rutile TiO<sub>2</sub> (No. 136), +3.6% [110]/[001] shear strain; DFT-r2SCAN; mean electronic relative permittivity: 7.008; long-wavelength refractive index (mean over directions): 2.647; vs measured: unstrained TiO2 (rutile, P42/mnm): electronic permittivity 7.37 (weighted mean over directions), refractive index 2.9 (larger of the two principal indices)
InAlPBi (P-4m2); PET-OMAD-S (machine-learned potential); shear modulus (Hill average): 20.34 GPa; Young's modulus (Hill average): 53.96 GPa; elastic constant C11: 81.65 GPa; elastic constant C12: 29.69 GPa; elastic constant C13: 42.87 GPa; elastic constant C33: 71.44 GPa
La<sub>2</sub>Mn<sub>2</sub>O<sub>3</sub>Te<sub>2</sub> (No. 139), -0.8% isotropic strain within the (100) plane; MACE-MPA-0 (machine-learned potential) (remark: without LO-TO splitting); highest zone-center phonon frequency: 462 cm-1
intermetallic YZn<sub>2</sub>Al (No. 166); PET-MAD-S 1.6 (machine-learned potential); formation energy: -0.41 eV/atom
Cs2YbCl4 (I4/mmm), +1.5% biaxial strain in the (001) plane, other dimensions held; DFT-PBEsol; energy relative to the unstrained cell: 2.305 meV/atom; mean in-plane stress, positive in tension: 0.795 GPa
monoclinic KRbSb2S4 (C2), under biaxial strain of +1.6% in the (001) plane; DFT-r2SCAN; lowest optical phonon at the zone centre (negative if imaginary): 40.31 cm⁻¹
Pb<sub>2</sub>SeS<sub>3</sub> (No. 42); BEEF-vdW (remark: doubtful: the cell and its end members may not have kept one structure); energy of mixing from PbSe2 and PbS2 in the I4/mcm structure: 11.59 meV/atom
BaZnOSe (No. 186), same cell size and shape as BaZnOS; DFT-r2SCAN; mean distance to the nearest neighbour: 2.181 Å; mean distance from the Se site to its 3 nearest neighbours: 2.492 Å
Nb<sub>4</sub>B<sub>2</sub>SnP (No. 187); DFT-PBEsol; elastic constant C33: 316.9 GPa; elastic constant C44: 156.0 GPa; Poisson's ratio (Hill average): 0.249; longitudinal speed of sound in a polycrystal: 6.703 km/s; transverse speed of sound in a polycrystal: 3.875 km/s; elastic Debye temperature: 519.7 K
intermetallic MnIrCo<sub>4</sub> (No. 216); DFT (LDA); net magnetic moment: 1.83 μB/atom
intermetallic Ca<sub>2</sub>Sn<sub>3</sub> (No. 71); MACE-MPA-0 (machine-learned potential); lowest optical phonon at the zone centre (negative if imaginary): 60.18 cm⁻¹
tin silicide Sn<sub>3</sub>Si<sub>2</sub> (No. 160); DFT-PBEsol; calculated band gap: 0.00 eV